* C on O's site near the interface of amorphous Al2O3 on amorphous InGaZnO4, 1.2 Å into the amorphous InGaZnO4 from interface 1: HSE06 hybrid DFT (remark: one site in one model; shallow levels aren't counted; includes a wider rearrangement of the stack; its depth differs with its charge) stable charge with the Fermi level at the VBM of amorphous InGaZnO4 6 e, stable charge with the Fermi level at the CBM of amorphous InGaZnO4 4 e
* P42/nmc tetragonal modification of ZrO2, epitaxially strained to the (101) plane of the polar phase at -1% biaxial strain, in its own lowest-energy orientation: r2SCAN+rVV10 (remark: this method missed its lab check) energy relative to the polar Pca21 film 28.5 meV per formula unit
* AlOs (Pm-3m), free-standing [100] NW (diameter 0.83 nm), 12 atoms per unit cell, composition Al6Os6, T = 300 K, transport along the wire axis: PBEsol + non-self-consistent spin-orbit coupling on rescaled r2SCAN geometries (remark: not checked against measurements; functionals differ widely on its moments; its moments gain little, and may vanish with more k-points) ballistic conductance (Fermi level shifted by -0.2 eV) 7.78 G₀, ballistic conductance (Fermi level shifted by -0.1 eV) 8.45 G₀, ballistic conductance (Fermi level shifted by +0.1 eV) 7.84 G₀, ballistic conductance (Fermi level shifted by +0.2 eV) 6.26 G₀
* the reaction Al(CH3)2Cl* → Al(CH3)2* + Cl* on Al-terminated RuAl(100) precovered with 2.5 Me-amd per nm², 1.61 nm² cell, Me-amd: N,N'-dimethylacetamidinate: harmonic transition-state theory on optB88-vdW//rev-vdW-DF2 (remark: the same calculation in rev-vdW-DF2 missed its lab check on clean surfaces' barriers; the saddle has no imaginary mode on a rigid slab; the layer rearranges into a higher form than its reference, and a lower one may exist; may be too fast, as any rise to the separated fragments isn't counted) log10 of the forward rate constant in s⁻¹ (200 °C) 9.5, log10 of the forward rate constant in s⁻¹ (300 °C) 10.1, log10 of the forward rate constant in s⁻¹ (400 °C) 10.5
* perovskite polymorph of KTaO3, (110) film at -2% biaxial strain, space group Cmmm: DD-PBE0 on r2SCAN+rVV10 geometries (remark: not checked against measurements) calculated band gap 3.76 eV
* perovskite SrZrO3 with 1 Mg for Zr and 2 Ta for Zr in 8 formula units, lowest arrangement found, stress-free, space group P-1, pseudocubic axes a ≤ b ≤ c, single domain at 0 K and fixed strain: r2SCAN+rVV10 with PBEsol's Born charges and ε∞ (remark: this method missed its lab check) mean static permittivity 37.5, static permittivity along a 37.5, static permittivity along b 39.2, static permittivity along c 35.8
* hydroxylated (-111) surface of monoclinic HfO2 with 2.3 terminal and 2.3 bridging OH groups per nm², C atom (bonded to 3 H and C; 1.9 Å above the adsorbate-free surface's top heavy atom; one of 7 alike) of intact adsorbed Hf(NEt2)4, θ = 0.57 nm⁻²: r2SCAN on r2SCAN+rVV10 geometries (remark: at best metastable, as a reacted form is lower) Bader charge of C (ground state) -0.05 e, Bader charge of C (with the core hole, counting its charge) -1.09 e, adsorbate's gain of Bader electrons with the core hole (which overstates the charge transfer) 0.09, range of the initial-state C 1s shifts over the like atoms (highest less lowest) 0.36 eV
* fluorine-terminated bixbyite-type Y2O3(111) with a F surface density of 3.1 nm⁻², reaction YI2* + F* + SiI4(g) → YI3* + SiFI3(g) at a top Y atom (originally bonded to 3 O and 3 F), 1.94 nm² surface cell: ωB97M-V//r2SCAN+rVV10 (remark: not checked against measurements; a state may be metastable) reaction energy of the ligand's uptake -0.27 eV
* amorphous GeO2, one H2 molecule: r2SCAN on r2SCAN+rVV10 geometries (remark: not checked against measurements; a learned potential made the glass; in some cells one of the path's saddles is unconfirmed, so the barrier may be too low, or the top is approximate, as no saddle converged) barrier to permeation (highest point of the easiest path through the glass, relative to the free gas, median over 5 cells) 0.31 eV, barrier to diffusion (highest point of the easiest path through the glass, relative to the lowest site, median over 5 cells) 0.36 eV
* YF3(010) carrying one additional YF3 formula unit, reaction Y(hfac)* + F* + Hhfac(g) → Y(hfac)2* + HF(g) at the added Y atom (originally bonded to 6 F), 1.66 nm² surface cell: RPBE//r2SCAN+rVV10 (remark: not checked against measurements) reaction energy of the ligand's uptake 1.30 eV
* 0.25 ML O(fcc)/Ir(111)-(2×2), Ge atom (bonded to 4 Cl, and to O of the surface) of intact adsorbed GeCl4, θ = 0.98 nm⁻²: r2SCAN on r2SCAN+rVV10 geometries (remark: at best metastable, as a reacted form is lower) Bader charge of Ge (ground state) 1.95 e, Bader charge of Ge (with the core hole, counting its charge) 1.82 e, adsorbate's gain of Bader electrons with the core hole (which overstates the charge transfer) 0.91
* monoclinic ZrO2(010) between TiN(001) electrodes with 5.5 more O per nm², added O atom (bonded to 3 Zr at 2.08 to 2.10 Å; 4.3 Å into the monoclinic ZrO2(010) from the electrode's outer plane) at interstitial O (4.3 Å into the monoclinic ZrO2(010) from the electrode's outer plane) in a stack: r2SCAN ΔSCF (remark: atoms' shifts narrowly missed their lab check; one small model of the interface; includes a wider rearrangement of the stack; the shift's zero is unsure by a few tenths of an eV) core-level O 1s binding-energy shift (relative to the mean line 3 to 5.5 Å from the metal in the monoclinic ZrO2(010) without the defect) -0.05 eV
* bare (010) surface of β-Ga2O3, band of the umbrella of CH3 bonded to N (mixed with the antisymmetric deformation of CH3 bonded to Si; 2 modes per cell) at the reacting site after the step SiMe3(NMe2) → SiMe3* + NMe2*, cell area 1.4 nm²: rev-vdW-DF2 (remark: not checked against measurements; the product may have lower forms) infrared intensity (per cell, field normal to the surface) 0.2 km/mol
* wurtzite GaN (P63mc), Ru on Ga's site, charge -1, spin 2, about Cs symmetry, nucleus: Ga with 4 N at 1.95 Å, 5.22 Å from the atom with the most spin: HSE06 hybrid DFT (remark: the ground state is unsure; the isotropic part lacks core polarization) isotropic ⁶⁹Ga hyperfine coupling a 4.94 MHz, axial ⁶⁹Ga hyperfine coupling b (A∥ = a + 2b) 0.38 MHz
* Ga,P co-doped antipolar orthorhombic Pbca Hf0.5Zr0.5O2 with 9.38% Ga and 9.38% P on the cation sites, unstressed, disorder represented by a single Hf13Zr13Ga3P3O64 quasirandom cell: r2SCAN+rVV10 (remark: not checked against measurements) calculated band gap (counting any defect levels) 3.86 eV
* Al-substituting Co at the [001] symmetric tilt Σ5 (210) grain boundary in CsCl-type NiAl, most stable site, solute coverage of 1 atom per 0.73 nm²: r2SCAN meta-GGA shortest Co-Ni distance from the solute 2.51 Å, shortest Co-Al distance from the solute 2.64 Å, Bader charge of the Co solute -0.29 e, Hirshfeld magnetic moment of the Co solute 1.77 μB, Voronoi volume of the Co solute 13.5 Å³
* bare Ta(110), ordered monolayer of the sulfonic acid C4H10O3S (R-SO3H → RSO3* + ½ H2, R = butyl), 4.35 molecules per nm², 1 per cell: optB88-vdW on rev-vdW-DF2 geometries (remark: this kind of calculation missed its lab check; such changes were mostly too negative; noisy by about 0.05 eV; its size may be too small, as electrons can leak through the layer) change in work function on coating -3.42 eV
* MoSi2 (I4/mmm), (001) cleavage through a layer of substitutional Co on Mo sites, C11b structure, 2.44 Co per nm² or 1 per 4 primitive cells of the plane, charge-neutral cell, cleaved between atomic planes 1.33 Å apart, Si-terminated on both sides: r2SCAN meta-GGA (remark: not checked against measurements) change in the rigid work of separation per Co atom (from the pure crystal's) -1.33 eV, peak traction (in rigid separation) 33.3 GPa, relative change in the peak traction (from the pure crystal's) -5.7 %
* Si dangling bond (backed by three O) with added S near the interface of SiO2 on Si0.75Ge0.25(001) strained to Si, within non-crystalline SiO2, 3.6 Å from interface no. 2: HISS (remark: one site in one model; shallow levels aren't counted; a lower structure may be missing) stable charge with the Fermi level at the VBM of Si0.75Ge0.25 0.00 e, stable charge with the Fermi level at the CBM of Si0.75Ge0.25 -1 e
* (101) face of α-cristobalite SiO2 carrying 4.9 F per nm² and then 3.7 added HF per nm², recoil ejection of SiF2(OH) from the surface, single 13.49 eV recoil event, entire SiF2(OH) fragment knocked perpendicularly away from the surface, initially held by 1 Si–O bond with its Si atom 1.03 Å lower than the highest atom, lateral cell area 1.63 nm², 0 K: r2SCAN molecular dynamics force pulling the SiF2(OH) back (at 10.3 fs) 5.35 eV/Å, force pulling the SiF2(OH) back (at 20.8 fs) 5.10 eV/Å, force pulling the SiF2(OH) back (at 32.06 fs) 4.93 eV/Å, force pulling the SiF2(OH) back (at 46.43 fs) 4.52 eV/Å, force pulling the SiF2(OH) back (at 65.93 fs) 2.76 eV/Å, force pulling the SiF2(OH) back (at 91.43 fs) 1.25 eV/Å
* dimer-reconstructed diamond(100)-(2×1) capped with one H per dimer atom, etch step (*C)2(*CH)CH + H2O(g) → (*C)2(*CH)C(OH) + H2(g) (H2O replacing H), 1.01 nm² surface cell: HSE06-D3(BJ)//r2SCAN+rVV10 (remark: r2SCAN+rVV10 missed its lab check on barriers) activation barrier (from the adsorbed state) 4.78 eV, transition-state energy (relative to the separated reactants) 4.67 eV, reverse barrier (from the adsorbed products) 3.83 eV, overall barrier (largest rise from any state to a later one, desorption included) 4.78 eV
* shorted FeCAP made of (001)-oriented Pca21 Hf0.5Zr0.5O2 and W(110) electrodes, 8 cation planes thick, ordered alloy, bcc W strained to fit the film, abrupt single-domain model, polarization counted from cubic fluorite, with Hf in place of all the outermost cations at its top interface, polarized away from the top interface: HSE06 band edges on the r2SCAN+rVV10 line-up (remark: this method missed its lab check) electron barrier (interface that the polarization points away from) 1.92 eV, electron barrier (interface that the polarization points toward) 2.48 eV, hole barrier (interface that the polarization points away from) 3.86 eV, hole barrier (interface that the polarization points toward) 3.30 eV
* diamond cubic Si (Fd-3m), Tc on Si's site, net spin 2 μB at charge +1 and 1 μB at charge 0: HSE06 hybrid DFT transition level above valence band (+1/0) 0.03 eV, transition level below conduction band (+1/0) 1.11 eV [expt.: Si (Fd-3m): defect level below the conduction band = 0.35 eV (for Tc, donor)]
* carbon diffusion along the Σ5 (310)[001] symmetric tilt grain boundary in fcc gold: RPBE (remark: the same calculation in r2SCAN missed its lab check) migration barrier of the interstitial C (along [001]) 0.56 eV, migration barrier of the interstitial C (along [1-30]) 0.63 eV